Simulation summary

Q: What does SevenNet-l3i5 (machine-learned potential) give for hexagonal titanium aluminum nitride (Ti3AlN2) (space group No. 194)?
A: The elastic constant C44 is 88.48 GPa, the polycrystalline Poisson's ratio ν (Hill average) is 0.284, the longitudinal acoustic velocity (polycrystalline average) is 8.409 km s⁻¹, the transverse wave speed cT in a polycrystalline solid is 4.615 km s⁻¹ and the elastic-constant Debye temperature TD is 669.3 K.